First-principles data

| Formula | Space group | System | Theory | Defect formation enthalpy ΔH$_f$ [eV] |
|---|---|---|---|---|
| Ba2AgZn3Sn4 | P-4m2 | neutral Sn interstitial, 30-atom cell, from the pure elements | DFT-PBEsol | 1.9 |
| SnSi$_5$C$_6$ | Pmm2, no. 25 | neutral Sn vacancy, 48-atom host supercell, chemical potentials taken from the elemental phases | DFT-PBEsol | 4.7 |